Calculated properties

TiSi [Pnma], Ru migration by the vacancy mechanism, on Ti's site, paired with a vacancy of Ti, axes b < c < a, rich limits set by the pure elements or spontaneous vacancies, ignoring other compounds; r2SCAN (remark: this method missed its lab check; diffusion in real samples may be far faster); Ea for diffusion, equilibrium cv, Ti-rich: 6.21 eV; Ea for diffusion, equilibrium cv, Si-rich: 4.60 eV
Ru2Al3 [I4/mmm], Cu migration by the vacancy mechanism, on Ru's site, paired with a vacancy of Ru, rich limits set by the pure elements or spontaneous vacancies, ignoring other compounds; RPBE on r2SCAN geometries (remark: the same calculation in r2SCAN missed its lab check; an upper bound; diffusion in real samples may be far faster); Ea for diffusion, equilibrium cv, Ru-rich: 5.08 eV; Ea for diffusion, equilibrium cv, Al-rich: 3.39 eV
cubic Ir [Fm-3m, cubic], K diffusing by the vacancy mechanism, Ir-site substitutional–vacancy pair, vacancy also on the Ir site; optB86b-vdW on r2SCAN geometries (remark: the same calculation in r2SCAN missed its lab check on differences between solutes); Ea for diffusion, equilibrium cv: 3.53 eV; activation energy of diffusion at a fixed vacancy concentration: 1.78 eV
trigonal Ni2Al3 [P-3m1, trigonal], Li diffusing by the vacancy mechanism, at a Ni lattice site with a paired Ni vacancy, rich limits bounded by the pure elements or by spontaneously forming vacancies, no competing compounds included; optB86b-vdW on r2SCAN geometries (remark: the same calculation in r2SCAN missed its lab check; the whole cell distorts, so it may depend on the cell's size; diffusion in real samples may be far faster); Ea for diffusion, equilibrium cv, Ni-rich: 4.29 eV; Ea for diffusion, equilibrium cv, Al-rich: 2.75 eV
hexagonal HfB2 [P6/mmm, hexagonal], Ta diffusing by the vacancy mechanism, at a Hf lattice site with a paired Hf vacancy, rich limits bounded by the pure elements or by spontaneously forming vacancies, no competing compounds included; r2SCAN (remark: this method missed its lab check; may not be converged with the cell's size; diffusion in real samples may be far faster); Ea for diffusion, equilibrium cv, Hf-rich: 11.61 eV; Ea for diffusion, equilibrium cv, B-rich: 8.40 eV
hexagonal Ti2AlC [P6_3/mmc, hexagonal], Sn diffusing by the vacancy mechanism, Al-site substitutional–vacancy pair, vacancy also on the Al site; optB86b-vdW on r2SCAN geometries (remark: the same calculation in r2SCAN missed its lab check; diffusion in real samples may be far faster); equilibrium-vacancy diffusion activation energy with μ_Al set to bulk Al: 3.68 eV
hexagonal ZrB2 [P6/mmm, hexagonal], Na diffusing by the vacancy mechanism, at a Zr lattice site with a paired Zr vacancy, rich limits bounded by the pure elements or by spontaneously forming vacancies, no competing compounds included; optB86b-vdW on r2SCAN geometries (remark: the same calculation in r2SCAN missed its lab check; may not be converged with the cell's size; a lower, disordered structure isn't counted; diffusion in real samples may be far faster); Ea for diffusion, equilibrium cv, Zr-rich: 10.74 eV; Ea for diffusion, equilibrium cv, B-rich: 7.58 eV
HfN [Fm-3m], Bi migration by the vacancy mechanism, on N's site, paired with a vacancy of N, rich limits set by the pure elements or spontaneous vacancies, ignoring other compounds; r2SCAN (remark: this method missed its lab check; diffusion in real samples may be far faster); Ea for diffusion, equilibrium cv, Hf-rich: 2.68 eV; Ea for diffusion, equilibrium cv, N-rich: 3.57 eV
ScAl [Pm-3m], Hf migration by the vacancy mechanism, on Sc's site, paired with a vacancy of Sc, rich limits set by the pure elements or spontaneous vacancies, ignoring other compounds; PBEsol on r2SCAN geometries (remark: the same calculation in r2SCAN missed its lab check; the whole cell distorts, so it may depend on the cell's size; diffusion in real samples may be far faster); Ea for diffusion, equilibrium cv, Sc-rich: 3.07 eV; Ea for diffusion, equilibrium cv, Al-rich: 2.13 eV
hexagonal TaN [P-6m2, hexagonal], Sc diffusing by the vacancy mechanism, at a Ta lattice site with a paired Ta vacancy, rich limits bounded by the pure elements or by spontaneously forming vacancies, no competing compounds included; optB86b-vdW on r2SCAN geometries (remark: the same calculation in r2SCAN missed its lab check; diffusion in real samples may be far faster); Ea for diffusion, equilibrium cv, Ta-rich: 6.93 eV; Ea for diffusion, equilibrium cv, N-rich: 4.27 eV
tetragonal IrO2 [P4_2/mnm, tetragonal], Ga diffusing by the vacancy mechanism, at an Ir lattice site with a paired Ir vacancy, rich limits bounded by the pure elements or by spontaneously forming vacancies, no competing compounds included; RPBE on r2SCAN geometries (remark: the same calculation in r2SCAN missed its lab check; diffusion in real samples may be far faster); Ea for diffusion, equilibrium cv, Ir-rich: 6.35 eV; Ea for diffusion, equilibrium cv, O-rich: 4.53 eV
orthorhombic TiSi2 [Cmcm, orthorhombic], Co diffusing by the vacancy mechanism, substituting for Si, with an Si vacancy partner, cell setting a < c < b, rich conditions bounded by the elemental phases or by spontaneous vacancy formation, other compounds neglected; r2SCAN (remark: this method missed its lab check; diffusion in real samples may be far faster); Ea for diffusion, equilibrium cv, Ti-rich: 1.19 eV; Ea for diffusion, equilibrium cv, Si-rich: 1.90 eV
cubic CoSi2 [Fm-3m, cubic], Pt diffusing by the vacancy mechanism, solute Pt substituted for Si plus an Si vacancy as the starting pair, whose minimum-energy configuration has Pt on the Co site, rich conditions bounded by the pure elements or by vacancies forming spontaneously, ignoring competing phases; optB86b-vdW on r2SCAN geometries (remark: the same calculation in r2SCAN missed its lab check; a structure wasn't relaxed in its final electronic state; an upper bound; diffusion in real samples may be far faster); Ea for diffusion, equilibrium cv, Co-rich: 2.51 eV; Ea for diffusion, equilibrium cv, Si-rich: 3.18 eV
TiAlN2 [I41/amd], Rh migration by the vacancy mechanism, an ordered alloy, on N's site, paired with a vacancy of N; r2SCAN (remark: this method missed its lab check; diffusion in real samples may be far faster); Q with thermal equilibrium vacancies (relative to N2): 6.89 eV
hexagonal NbSi2 [P6_222, hexagonal], Si vacancy migration, self-diffusion, rich conditions limited only by precipitation of the pure elements or spontaneous vacancies, not by secondary compounds; PBEsol on r2SCAN geometries (remark: the same calculation in r2SCAN missed its lab check; diffusion in real samples may be far faster); Ea for diffusion, equilibrium cv, Nb-rich: 2.46 eV; Ea for diffusion, equilibrium cv, Si-rich: 3.44 eV
tetragonal Nb4N3 [I4/mmm, tetragonal], Pt diffusing by the vacancy mechanism, at a Nb lattice site with a paired Nb vacancy, rich limits bounded by the pure elements or by spontaneously forming vacancies, no competing compounds included; optB86b-vdW on r2SCAN geometries (remark: the same calculation in r2SCAN missed its lab check; diffusion in real samples may be far faster); Ea for diffusion, equilibrium cv, Nb-rich: 4.96 eV; Ea for diffusion, equilibrium cv, N-rich: 2.95 eV
MoP [P-6m2], Ir migration by the vacancy mechanism, on P's site, paired with a vacancy of P, rich limits set by the pure elements or spontaneous vacancies, ignoring other compounds; RPBE on r2SCAN geometries (remark: the same calculation in r2SCAN missed its lab check; an upper bound; diffusion in real samples may be far faster); Ea for diffusion, equilibrium cv, Mo-rich: 2.85 eV; Ea for diffusion, equilibrium cv, P-rich: 4.11 eV
orthorhombic IrSi [Pnma, orthorhombic], Cr diffusing by the vacancy mechanism, at an Ir lattice site with a paired Ir vacancy, cell axes ordered b < a < c, rich limits bounded by the pure elements or by spontaneously forming vacancies, no competing compounds included; PBEsol on r2SCAN geometries (remark: the same calculation in r2SCAN missed its lab check; diffusion in real samples may be far faster); Ea for diffusion, equilibrium cv, Ir-rich: 4.82 eV; Ea for diffusion, equilibrium cv, Si-rich: 3.37 eV
hexagonal NbN [P-6m2, hexagonal], Ti diffusing by the vacancy mechanism, at a Nb lattice site with a paired Nb vacancy, rich limits bounded by the pure elements or by spontaneously forming vacancies, no competing compounds included; PBEsol on r2SCAN geometries (remark: the same calculation in r2SCAN missed its lab check; diffusion in real samples may be far faster); Ea for diffusion, equilibrium cv, Nb-rich: 6.57 eV; Ea for diffusion, equilibrium cv, N-rich: 3.91 eV
cubic Ni3Si [Pm-3m, cubic], Ca diffusing by the vacancy mechanism, at a Ni lattice site with a paired Ni vacancy, rich limits bounded by the pure elements or by spontaneously forming vacancies, no competing compounds included; RPBE on r2SCAN geometries (remark: the same calculation in r2SCAN missed its lab check; diffusion in real samples may be far faster); Ea for diffusion, equilibrium cv, Ni-rich: 1.99 eV; Ea for diffusion, equilibrium cv, Si-rich: 1.43 eV
cubic RuSi [Pm-3m, cubic], Au diffusing by the vacancy mechanism, at a Ru lattice site with a paired Ru vacancy, rich limits bounded by the pure elements or by spontaneously forming vacancies, no competing compounds included; r2SCAN (remark: this method missed its lab check; may not be converged with the cell's size; an upper bound; diffusion in real samples may be far faster); Ea for diffusion, equilibrium cv, Ru-rich: 4.32 eV; Ea for diffusion, equilibrium cv, Si-rich: 4.05 eV
cubic PtAl2 [Fm-3m, cubic], Ca diffusing by the vacancy mechanism, at an Al lattice site with a paired Al vacancy, rich limits bounded by the pure elements or by spontaneously forming vacancies, no competing compounds included; PBEsol on r2SCAN geometries (remark: the same calculation in r2SCAN missed its lab check; diffusion in real samples may be far faster); Ea for diffusion, equilibrium cv, Pt-rich: 1.54 eV; Ea for diffusion, equilibrium cv, Al-rich: 2.84 eV
cubic W [Pm-3n, cubic], Zr diffusing by the vacancy mechanism, W-site substitutional–vacancy pair, vacancy also on the W site; RPBE on r2SCAN geometries (remark: the same calculation in r2SCAN missed its lab check on differences between solutes); Ea for diffusion, equilibrium cv: 6.39 eV; activation energy of diffusion at a fixed vacancy concentration: 2.92 eV
Ta2C [P-3m1], Rh migration by the vacancy mechanism, on Ta's site, paired with a vacancy of Ta, rich limits set by the pure elements or spontaneous vacancies, ignoring other compounds; optB86b-vdW on r2SCAN geometries (remark: the same calculation in r2SCAN missed its lab check; diffusion in real samples may be far faster); Ea for diffusion, equilibrium cv, Ta-rich: 8.01 eV; Ea for diffusion, equilibrium cv, C-rich: 7.02 eV
cubic Ta [Im-3m, cubic], Li diffusing by the vacancy mechanism, Ta-site substitutional–vacancy pair, vacancy also on the Ta site; optB86b-vdW on r2SCAN geometries (remark: the same calculation in r2SCAN missed its lab check on differences between solutes); Ea for diffusion, equilibrium cv: 3.76 eV; activation energy of diffusion at a fixed vacancy concentration: 0.57 eV
ZrC [Fm-3m], Co migration by the vacancy mechanism, on C's site, paired with a vacancy of C, rich limits set by the pure elements or spontaneous vacancies, ignoring other compounds; RPBE on r2SCAN geometries (remark: the same calculation in r2SCAN missed its lab check; diffusion in real samples may be far faster); Ea for diffusion, equilibrium cv, Zr-rich: 1.56 eV; Ea for diffusion, equilibrium cv, C-rich: 2.43 eV
cubic NiAl [Pm-3m, cubic], Re diffusing by the vacancy mechanism, at a Ni lattice site with a paired Ni vacancy, rich limits bounded by the pure elements or by spontaneously forming vacancies, no competing compounds included; r2SCAN (remark: this method missed its lab check; diffusion in real samples may be far faster); Ea for diffusion, equilibrium cv, Ni-rich: 4.66 eV; Ea for diffusion, equilibrium cv, Al-rich: 3.60 eV
hexagonal VN [P-6m2, hexagonal], Be diffusing by the vacancy mechanism, at a V lattice site with a paired V vacancy, rich limits bounded by the pure elements or by spontaneously forming vacancies, no competing compounds included; r2SCAN (remark: this method missed its lab check; a structure wasn't relaxed in its final electronic state; diffusion in real samples may be far faster); Ea for diffusion, equilibrium cv, V-rich: 6.10 eV; Ea for diffusion, equilibrium cv, N-rich: 3.39 eV
MoC [P-6m2], Cr migration by the vacancy mechanism, on Mo's site, paired with a vacancy of Mo, rich limits set by the pure elements or spontaneous vacancies, ignoring other compounds; RPBE on r2SCAN geometries (remark: the same calculation in r2SCAN missed its lab check; diffusion in real samples may be far faster); Ea for diffusion, equilibrium cv, Mo-rich: 8.48 eV; Ea for diffusion, equilibrium cv, C-rich: 8.11 eV
hexagonal Pd2Si [P-62m, hexagonal], Nb diffusing by the vacancy mechanism, at a Pd lattice site with a paired Pd vacancy, rich limits bounded by the pure elements or by spontaneously forming vacancies, no competing compounds included; RPBE on r2SCAN geometries (remark: the same calculation in r2SCAN missed its lab check; diffusion in real samples may be far faster); Ea for diffusion, equilibrium cv, Pd-rich: 3.00 eV; Ea for diffusion, equilibrium cv, Si-rich: 2.01 eV
hexagonal Ti3SiC2 [P6_3/mmc, hexagonal], Y diffusing by the vacancy mechanism, Si-site substitutional–vacancy pair, vacancy also on the Si site; RPBE on r2SCAN geometries (remark: the same calculation in r2SCAN missed its lab check; diffusion in real samples may be far faster); equilibrium-vacancy diffusion activation energy with μ_Si set to bulk Si: 2.95 eV
trigonal W2C [P-31m, trigonal], Cr diffusing by the vacancy mechanism, at a W lattice site with a paired W vacancy, rich limits bounded by the pure elements or by spontaneously forming vacancies, no competing compounds included; PBEsol on r2SCAN geometries (remark: the same calculation in r2SCAN missed its lab check; diffusion in real samples may be far faster); Ea for diffusion, equilibrium cv, W-rich: 4.21 eV; Ea for diffusion, equilibrium cv, C-rich: 4.10 eV